Computed values

HSE06 gives a scandium-for-hafnium substitution in baddeleyite-type hafnium oxide (charge 0, spin 1/2, about C1 symmetry, nucleus: Hf with 7 O at 2.03 to 2.21 Å, 2.14 Å from the atom with the most spin) (remark: a lower, rearranged state exists) a Voronoi spin population of the atom of -0.013 electrons, a s contribution to the site's PAW-sphere spin magnetisation of -0.001 electrons, a N$_{p}$↑ − N$_{p}$↓ in the atom's PAW sphere of -0.001 electrons and a d-orbital spin population in the atom's PAW sphere of -0.014 electrons.
PBEsol on HSE06 geometries predicts that a hydrogen interstitial defect next to a fluorine-for-oxygen substitution in ordered Hf$_{0.5}$Zr$_{0.5}$O$_{2}$ in Pc, monoclinic (polar orthorhombic phase, Hf and Zr in alternate (001) planes, charge +1, spin 1/2, on the O site with 1 Hf and 2 Zr at a mean 2.11 Å, about C1 symmetry, nucleus: Zr with 6 O at 2.10 to 2.40 Å and 1 F at 2.20 Å, with the most spin) (remark: this charge is never the stable one) has a Voronoi spin population of the atom of 0.347 electrons.
r²SCAN on HSE06 geometries predicts that Au on Si's site next to interstitial F in diamond cubic Si in Fd-3m (charge -1, spin 1/2, about Cs symmetry, nucleus: Si with 4 Si at 2.35 to 2.36 Å, 3.79 Å from the atom with the most spin) (remark: sensitive to the k-mesh) has a Voronoi spin population of the atom of 0.034 electrons.
r²SCAN on HSE06 geometries gives a silicon monovacancy in zinc-blende Si$_{0.5}$Ge$_{0.5}$ in F$\bar{4}$3m, cubic (an ordered alloy, charge -2, spin 1, about C3v symmetry, nucleus: Ge with 4 Si at 2.40 to 2.42 Å, 4.12 Å from the atom with the most spin, mean of 6 alike) (remark: the ground state is unsure) a Voronoi spin population of the atom of 0.031 electrons.
PBEsol on HSE06 geometries predicts that a hydrogen interstitial defect next to a titanium-for-silicon substitution in beta-silicon nitride in P6$_{3}$/m, hexagonal (charge -2, spin 1/2, about Cs symmetry, nucleus: Ti with 1 H at 1.78 Å and 4 N at 1.93 to 2.07 Å, part of the defect and with the most spin) has a Voronoi spin population of the atom of 0.725 electrons.
PBEsol on HSE06 geometries gives a silicon monovacancy in sinoite (disilicon dinitride oxide) (charge -1, spin 1/2, about C1 symmetry, nucleus: Si with 1 O at 1.63 Å and 3 N at 1.71 to 1.74 Å, 1.71 Å from the atom with the most spin, the higher in isotropic coupling's size of 2 such) (remark: this charge is never the stable one) a Voronoi spin population of the atom of 0.003 electrons.
HSE06 gives P on O's site in InGaZnO4 in P2/m (Ga and Zn ordered in rows, charge 0, spin 1/2, on the O site with 2 Ga and 2 Zn at a mean 2.03 Å, about Cs symmetry, nucleus: P with 2 Ga at 2.21 Å and 2 Zn at 2.22 to 2.42 Å, part of the defect and with the most spin) (remark: this charge is never the stable one) a Voronoi spin population of the atom of 0.582 electrons, a s contribution to the site's PAW-sphere spin magnetisation of 0.016 electrons and a N$_{p}$↑ − N$_{p}$↓ in the atom's PAW sphere of 0.356 electrons.
DD-PBE0 on HSE06 geometries predicts that a nitrogen interstitial defect next to a nitrogen-for-carbon substitution in 4H-silicon carbide in P6$_{3}$mc, hexagonal (4H polytype, charge +1, spin 1/2, on the quasi-cubic site of C, about Cs symmetry, nucleus: Si with 1 N at 1.72 Å and 3 C at 1.84 to 1.90 Å, 2.51 Å from the atom with the most spin) has a Voronoi spin population of the atom of 0.022 electrons.
r²SCAN on HSE06 geometries predicts that interstitial Ga in zinc-blende GaP in F-43m (charge 0, spin 1/2, about Cs symmetry, nucleus: P with 4 Ga at 2.35 to 2.36 Å, 5.31 Å from the atom with the most spin, mean of 2 alike) (remark: this charge is never the stable one; the state is in doubt) has a Voronoi spin population of the atom of 0.013 electrons.
DD-PBE0 on HSE06 geometries predicts that a silver-for-silicon substitution in alpha-quartz silica (charge -2, spin 1/2, about C2 symmetry, nucleus: Si with 4 O at 1.55 to 1.66 Å, 3.34 Å from the atom with the most spin, mean of 2 alike) has a Voronoi spin population of the atom of 0.002 electrons.
DD-PBE0 on HSE06 geometries gives Si on Zr's site in monoclinic ZrO2 in P21/c (charge +1, spin 1/2, about C1 symmetry, nucleus: Si with 4 O at 1.62 to 1.70 Å, part of the defect, 3.35 Å from the atom with the most spin) a Voronoi spin population of the atom of -0.001 electrons.
HSE06 predicts that F on O's site in α-quartz GeO2 in P3121 (charge 0, spin 1/2, about C1 symmetry, nucleus: F with 1 Ge at 1.74 Å, part of the defect, 2.49 Å from the atom with the most spin) (remark: this charge is never the stable one) has a Voronoi spin population of the atom of 0.101 electrons, a s contribution to the site's PAW-sphere spin magnetisation of 0.007 electrons and a N$_{p}$↑ − N$_{p}$↓ in the atom's PAW sphere of 0.046 electrons.
r²SCAN on HSE06 geometries gives a vacancy of O next to a vacancy of O in cubic Y2O3 in Ia-3 (charge +1, spin 1/2, about C2 symmetry, nucleus: Y with 4 O at 2.23 to 2.24 Å, with the most spin) a Voronoi spin population of the atom of 0.170 electrons.
HSE06 gives P on O's site in MgO in Fm-3m (charge +1, spin 1, about D3d symmetry, nucleus: P with 6 Mg at 2.35 Å, part of the defect and with the most spin) a Voronoi spin population of the atom of 1.168 electrons, a s contribution to the site's PAW-sphere spin magnetisation of 0.013 electrons, a N$_{p}$↑ − N$_{p}$↓ in the atom's PAW sphere of 0.783 electrons and a d-orbital spin population in the atom's PAW sphere of 0.002 electrons.